| Formula | System | Functional | Remark | Distance from W to N (the 3 nearest N) [Å] | Stretching force constant between W and N (the 3 nearest N) [eV/Å²] | Distance from W to Al (the 3 nearest Al) [Å] | Stretching force constant between W and Al (the 3 nearest Al) [eV/Å²] | Distance from W to N (the 4th to 6th nearest N) [Å] | Stretching force constant between W and N (the 4th to 6th nearest N) [eV/Å²] |
|---|---|---|---|---|---|---|---|---|---|
| 2H-AlN | W interstitial, uncharged | DFT-PBEsol | from a small supercell, whose images affect the defect strongly | 2.18 | 13.4 | 2.29 | 15.6 | 2.31 | 5.6 |